Compound, Symmetry, Functional, Result
ordered In0.5Al0.5P, No. 115, r²SCAN, hole mass (in the ab plane) 0.44 m_e; hole mass (along c) 0.56 m_e
GdCdSbO, No. 129, r²SCAN, hole mass (in the ab plane) 0.26 m_e; hole mass (along c) 2.0 m_e
RbNaInBr3, No. 11, r²SCAN+rVV10, hole mass (along b) 6.2 m_e; hole mass (at 5° from the normal to the bc plane) 19 m_e
C18H10S2, No. 14, r²SCAN+rVV10, hole mass (at 13° from a) 0.63 m_e; hole mass (along b) 2.1 m_e; hole mass (at 13° from the normal to the ab plane) 2.1 m_e
C10H10N4O3, C2, r²SCAN+rVV10, hole mass (along b) 2.9 m_e; hole mass (at 17° from the normal to the bc plane) 3.0 m_e; hole mass (at 17° from c) 5.0 m_e
Cs4Zr3Se14, No. 15, r²SCAN+rVV10, hole mass (at 18° from the normal to the bc plane) 0.66 m_e; hole mass (at 18° from c) 4.3 m_e; hole mass (along b) 6.0 m_e
Rb3Ba2PaO6, No. 12, r²SCAN, hole mass (at 15° from [101]) 2.0 m_e; hole mass (along b) 2.1 m_e; hole mass (at 13° from [10−1]) 2.6 m_e
Mg(XeF2)2(AsF6)2, No. 55, r²SCAN+rVV10, hole mass (along a) 2.5 m_e; hole mass (along c) 34 m_e